formula, case, method, remark, stable charge across the gap of InAs [e]
arsenic vacancy near the interface between Al2O3 and In-terminated InAs(001), "8.2 Å into the InAs from interface 2, the lower cation-terminated (001) face of InAs against Al2O3, at a site bonded to 4 In", HSE, one site in one model; shallow levels aren't counted, 1